Simulation summary

| compound | symmetry | case | functional | remark | result | observed |
|---|---|---|---|---|---|---|
| Sc<sub>4</sub>S | #166 | Se substituting for S, 1 in 7 | PBEsol | - | average DOS within approximately ±0.4 eV of the Fermi level 1.345 states/eV per atom | - |
| TiIrPdCu (110) surface | #216 | 4.3 Å film | rev-vdW-DF2 | - | theoretical electronic band gap 0.00 eV | - |
| V<sub>6</sub>WMo | #38 | neutral vanadium monovacancy (site 2 of 4), 32-atom cell | HSE06 | - | average DOS within approximately ±0.4 eV of the Fermi level 0.989 states/eV per atom | - |
| Co<sub>2</sub>GaGe<sub>2</sub> | #164 | - | PBEsol | - | elastic constant C<sub>33</sub> 341.4 GPa; elastic constant C<sub>44</sub> 60.69 GPa; ν (Hill average) 0.314; longitudinal acoustic velocity (polycrystalline average) 5.410 km/s; polycrystalline transverse sound velocity 2.817 km/s; Debye temperature derived from elastic moduli 395.5 K | - |
| MnFe<sub>3</sub> (100) surface | #139 | 3.4 Å film | LDA | - | net spin moment 3.01 μB/atom | - |
| MnCoSe<sub>2</sub> | #115 | - | rVV10 | doubtful | average volume per atom 19.8 A^3/atom | - |
| TaRh<sub>3</sub> (0001) surface | #194 | 8.8 Å film | HSE06 | - | vacuum work function 4.72 eV | - |
| TaCo<sub>6</sub>Si<sub>6</sub> (10-11) surface | #191 | 3.6 Å film | r2SCAN+rVV10 | - | average DOS within approximately ±0.2 eV of the Fermi level 1.004 states/eV per atom | - |
| MgScPd<sub>4</sub>Ga<sub>2</sub> (10-10) surface | #166 | 3.8 Å film | r2SCAN | - | surface energy γ 1.35 J m⁻² | - |
| MoCr | Pm-3m | (110) surface, 12.7 Å film | LDA | - | vacuum work function 4.96 eV | - |
| Ni<sub>3</sub>B (100) surface | #63 | 5.4 Å film | HSE06 | - | theoretical electronic band gap 0.00 eV | bulk Ni3B (Pnma): band gap 0 eV (a metal, no gap) |
| NbBr2I2 | Immm | S substituting for I (site 1 of 2), 1 in 16 | LDA | doubtful | theoretical largest energy gap near the Fermi level 0.338 eV | - |